DFT results

a 6-atom Ti cluster on monolayer WS2, lowest flat-lying form by r²SCAN+rVV10 => smallest Ti-Ti separation within the cluster 2.63 Å, distance to the nearest surface S atom 2.26 Å, total Bader charge of the cluster 5.20 e, cluster net spin magnetic moment from Hirshfeld analysis 0.0 Bohr magnetons, adhesion energy relative to the free cluster frozen in its supported geometry (positive = bound) 10.91 eV
the aqueous cleavage of the Ti-N bond of Ti(OH)3-NHTi(OH)3 (a cluster model of the oxidised surface of a nitride of Ti) by HF2⁻, 3 further explicit waters, etchant at 1 mol/L, a path on which the metal first binds the new group by ωB97M-V/SMD//B3LYP-D4 (remark: this method missed its lab check; the metal has fewer neighbors than in many solids, so may react far more easily than its film; the metal may hold too few waters; ωB97M-V's barriers on metals are below measured ones; forms with a further bridge, which can be much lower, were left out) => ΔE‡_elec(gas) contribution to ΔG‡ (25 °C) -26.1 kJ mol⁻¹, continuum solvation contribution to the Gibbs energy of activation at 25 °C 75.9 kJ mol⁻¹, ΔZPE‡ at 25 °C -9.7 kJ mol⁻¹, thermal enthalpy contribution to ΔG‡ at 25 °C 0.1 kJ mol⁻¹, entropic contribution (−TΔS‡) to the Gibbs free energy of activation at 25 °C -1.8 kJ mol⁻¹
elementary step TiCl₄* + SiI₃* → TiCl₃* + SiClI₃* on Si-terminated C54-TiSi₂(111) by harmonic transition-state theory on r²SCAN+rVV10//rev-vdW-DF2 (remark: the same calculation in rev-vdW-DF2 missed its lab check on barriers; further bonds break past the saddle) => log10 of the forward reaction rate per site in s⁻¹ at unit coverages and 200 °C 3.8, log10 of the forward reaction rate per site in s⁻¹ at unit coverages and 300 °C 5.3, log10 of the forward reaction rate per site in s⁻¹ at unit coverages and 400 °C 6.4, log10 of the backward rate constant in site⁻¹ s⁻¹ at 300 °C and unit coverages 12.2
gaseous C2H5Br, name: bromoethane by CCSD(T)//ωB97X-D3(BJ) (remark: not checked against measurements) => adiabatic electron affinity EA_ad (anion fragments into a weakly bound complex) 0.50 eV, vertical detachment energy of the anion (weakly bound fragments) 3.45 eV
Y₃Pd₂Si₃ in #63, r²SCAN geometry, a < b < c setting by LAK => ρλ along the a axis at constant λ 25.2 ×10⁻¹⁶ Ω m², b-axis ρ₀λ figure of merit in the constant-mean-free-path approximation 25.1 ×10⁻¹⁶ Ω m², (ρ₀λ)_c, constant mean free path 82.5 ×10⁻¹⁶ Ω m², ρ·λ (constant-MFP model, with ρ taken as 3/Tr σ) 32.7 ×10⁻¹⁶ Ω m²
the gas-phase dissociative ionization e⁻ + GeF2(OH)2 → GeF(OH)2⁺ + F + 2 e⁻ by ωB97M-V//ωB97X-D3(BJ) (remark: not checked against measurements) => thermochemical onset at 0 K 13.78 eV
polar orthorhombic HfO₂ (space group 29) with cation-site Be at 9.38% and compensating O vacancies on 4.69% of the O sublattice, zero external stress, random alloy modelled by one Hf₂₉Be₃O₆₁ SQS by r²SCAN+rVV10 (remark: the polar phase is strongly distorted; a more distorted form of the stress-free polar phase is lower) => crystallographic density 9.765 g cm⁻³, effective IR-active phonon frequency 294 cm^-1
non-crystalline In–Ga–Zn oxide with [In]:[Ga]:[Zn] = 2:1:2, O atom (bonded to 1 In, 2 Ga and 1 Zn; 2.86 Å from the defect) at an O vacancy (charge 0; the missing O was bonded to 2 Ga and 1 Zn; nearest metals Ga at 1.4 Å, Ga at 1.7 Å, Zn at 2.0 Å, Zn at 3.0 Å and In at 3.2 Å) by HSE06 on r²SCAN geometries (remark: such values missed their lab check; a learned potential made the glass) => ¹⁷O quadrupolar coupling constant C_Q 4.08 MHz
CH3CH2CH2CH3 adsorbed on Co(0001) by optB88-vdW//rev-vdW-DF2 (remark: the same calculation in rev-vdW-DF2 missed its lab check on binding energies) => ΔG_ads (harmonic approximation, 200 °C, 10 Pa) 0.56 eV, ΔG_ads (harmonic approximation, 300 °C, 10 Pa) 0.79 eV, ΔG_ads (harmonic approximation, 400 °C, 10 Pa) 1.01 eV
ruthenium metal (Ru) in #194, hafnium on the ruthenium sublattice at the γ_us configuration for (0001) slip by 1/3[1-100] by r²SCAN (remark: not checked against measurements; the reference site may not be converged) => segregation energy at the site closest to the fault plane (negative = bound) -0.670 eV, Δγ per 1% of sites (dilute random solution estimate) -32.9 mJ/m²
amorphous InGaZnO4, O atom (bonded to 3 Ga; 3.82 Å from the defect) at an O vacancy holding two H (charge +2; as one H on metal and a hydroxyl; the missing O was bonded to 2 In and 1 Zn; nearest metals In at 2.0 Å, In at 2.3 Å, Zn at 2.7 Å, Ga at 3.4 Å and Ga at 3.6 Å) by LAK on r²SCAN geometries (remark: such values missed their lab check; a learned potential made the glass; the structure isn't a minimum in HSE06) => ¹⁷O quadrupolar coupling constant C_Q 4.58 MHz
Na₂Si₂O₅ glass, reaction Si-O + H2O → Si-OH + H-O of one molecule with one Si-O bond, attack on the Si of one SiO4 unit, at a 1.67 Å bond selected for a low-lying product, leaving O shared by 2 Si and 1 Na at 92° and 150° to that bond by transition-state theory on r²SCAN+rVV10 (remark: not checked against measurements; a learned potential made the glass; other bonds change too; includes the molecule's move from another atom, where it may react more easily; rough, as the saddle's unstable mode wasn't resolved; no tunnelling or back reaction) => log10 of the pre-exponential factor in s⁻¹ at 25 °C, including the zero-point contribution 14.2, log10 of the pre-exponential factor in s⁻¹ at 400 °C, including the zero-point contribution 13.2, log10 of the pre-exponential factor in s⁻¹ at 900 °C, including the zero-point contribution 12.9
non-crystalline Al₂O₃ with 7.2 surface OH groups per square nanometer, reaction O-H* + hexyne → O-(hexyne·H)* (hexyne = 3-hexyne), at a gas pressure of 10 Pa, in a 1.11 nm² simulation cell by transition-state theory on r²SCAN+rVV10 (remark: this method missed its lab check on sticking probabilities; a lower path may exist; includes a surface proton's move; one patch of a glass that a learned potential made; the slab has a lower form) => Arrhenius activation energy for reaction from the adsorbed state (250 °C) 1.62 eV, log10 A (s⁻¹), reaction from the adsorbed state, 250 °C 11.1, log10 of the rate constant from the adsorbed state in s⁻¹ at 250 °C -4.5, log10 of the rate constant of the reverse reaction in s⁻¹ at 250 °C -0.3, lg(r_f / s⁻¹) per site, reverse reaction excluded, T = 250 °C -10.0
borophosphosilicate glass with a 3:2:14 molar ratio of boron to phosphorus to silicon (model composition Si₂₈B₆P₄O₇₅), reaction Si-O + H2O → Si-OH + H-O of one molecule with one Si-O bond, one typical bond, r = 1.62 Å, θ(Si–O–Si) = 143°, nearest neighbors of attacked Si: 4 O, of leaving O: 2 Si by PBE0-D3(BJ) on r²SCAN+rVV10 geometries (remark: not checked against measurements; the glass is a bond-switching model) => insertion energy of the intact molecule from the gas phase to a site beside the bond in the empty glass -0.22 eV
w-Al₀.₇₅Sc₀.₂₅N:B with B at 8.33% of cation sites, Al₃₂Sc₁₂B₄N₄₈ SQS (one configuration), (0001) film strained biaxially by -1%, homogeneous +P to -P or reverse switching through the layered hexagonal structure by DFT-LDA (remark: not checked against measurements) => switching barrier E_b 220.4 meV per formula unit, ΔE between final and initial polarization states, E_final − E_initial, with dopants kept on their original sites 5.6 meV per formula unit
bare NiAl (110) substrate, C atom (bonded to 2 H and 2 C) of intact adsorbed EtCOOH, adsorbate coverage of 1.08 per nm² by PBEsol ΔSCF on r²SCAN+rVV10 geometries (remark: its lab check passed, but had no case like this; the hole is probably overscreened in this small cell; a charge-transfer final state, so the main line may lie higher) => binding energy of the C 1s photoemission line (zero at the Fermi level, calibrated using one measured line) 286.33 eV
clean Mo(110), MoO2Cl2 adsorbed on a full inhibitor layer of butyl(dimethylamino)dimethylsilane (bound by SiMe2(nBu)(NMe2) → SiC8H20N* + ½ H2; 2.0 per nm²), in-plane cell area 1.54 nm² by optB88-vdW//r²SCAN+rVV10 (remark: not checked against measurements; the adsorbed precursor is ionized, so this holds only at about one per cell) => molecular ΔE_ads (negative for binding) -1.21 eV
aqueous reaction Si(NH₂)F₂-N(SiH₃)₂ + HF₂⁻ (Si–N scission, SiN_x cluster model), plus 3 explicit H2O, etchant conc. 1 M, proceeding associatively by ωB97M-V/C-PCM//B3LYP-D4 (remark: this method missed its lab check; probably overstates the barrier, as another protonated group would leave first; ωB97M-V's Si-N barriers are far below those from measured etch rates) => Δ‡G at 25 °C (greatest increase from the reactants or any preceding local minimum, counting those off the path) 67.7 kJ mol⁻¹, log10 of the reaction rate per bond in 1/s from the Eyring equation at 25 °C with 1 M etchant 0.9
gas-phase ion-pair formation e⁻ + SnMeI → SnMe⁺ + I⁻ + e⁻ by ωB97M-V//ωB97X-D3(BJ) (remark: not checked against measurements) => thermochemical onset at 0 K 6.50 eV
α-cristobalite SiO2(101) with 4.9 single silanols per nm², O atom (in C9H24HfN3O3; bonded to 2 O) of the adsorbed product of the step O-Hf(NEtMe)3* + O3 → O-Hf(NEtMe)2(NMeCHMe-OOOH)* (earlier: Hf(NEtMe)4 binds at O-H and loses NEtMe as HNEtMe), coverage 0.61 per nm² by PBEsol ΔSCF on r²SCAN+rVV10 geometries (remark: not checked against measurements; the product may have lower forms; less sure, as electrons probably drifted into a level that the hole pulls down) => core-level O 1s binding-energy shift (relative to O bonded to 2 O in gaseous O3) -7.37 eV
clean Cu(111), reaction HfCp(NMe2)3 → C11H22HfN3* + H* (by C-H scission; HfCp(NMe2)3 = (cyclopentadienyl)tris(dimethylamido)hafnium) at a full inhibitor layer of hexafluoroacetylacetone (enol) (bound by Hhfac → C5HO2F6* + ½ H2; 2.7 per nm²), in-plane cell area 1.48 nm² by optB88-vdW//r²SCAN+rVV10 (remark: not checked against measurements; an unconfirmed saddle; the inhibitors move aside, over an unknown barrier) => E_TS relative to the separated reactants 0.51 eV, E_TS − E_IS, with the adsorbed state as initial state (IS) 1.36 eV, inhibitor-induced shift in transition-state energy (inhibited minus uninhibited surface, each at its best site) 1.05 eV
Cl atom transfer from adsorbed RuCl₂(CO) to the Al-terminated RuAl(100) surface, leaving RuCl(CO)* by optB88-vdW//rev-vdW-DF2 (remark: the same calculation in rev-vdW-DF2 missed its lab check) => activation energy from the adsorbed reactant 0.13 eV
rutile TiO₂ with 2 Ti replaced by Al and 1 oxygen vacancy in a supercell of 12 formula units, lowest arrangement found, stress-free, space group Pm, the ideal rutile cell's axes a ≤ b, single domain at 0 K and fixed strain by GGA-PBEsol (remark: the same calculation in r2SCAN+rVV10 missed its lab check; seems to include a switch that may be irreversible; the cell is polar, so this may be a frozen ferroelectric's response; undoped rutile TiO2 comes out much too soft) => secant permittivity along c between ±1 MV/cm 283, ΔP_c at 1 MV/cm (E ∥ c, stiffer sense) 12.98 μC/cm2, capacitive energy density on charging to 1 MV/cm along +c or −c, whichever is dielectrically stiffer 4.88 J/cm³, P_ind (1 MV/cm, c axis, softer polarity) 37.03 μC/cm2, energy stored per unit volume at 1 MV/cm with the field along c in the more easily polarised sense 5.15 J/cm³
polar orthorhombic (Pca21) Hf₀.₅Zr₀.₅O₂ with Ge on 6.25% of the cation sites, fully relaxed, one Hf₁₅Zr₁₅Ge₂O₆₄ SQS, uniform shift-across (SA) switching path through Pbcm, O passing through the cation planes by r²SCAN+rVV10 (remark: not checked against measurements) => switching barrier E_b 158.5 meV per formula unit, ΔE between final and initial polarization states, E_final − E_initial, with dopants kept on their original sites 0.7 meV per formula unit, spontaneous polarization P_s (half the switched charge along c) 77.2 μC/cm2